First-principles data

orthorhombic CaSe₃ (space group Aea2)
functional: PBEsol
calculated band gap: 0.0 eV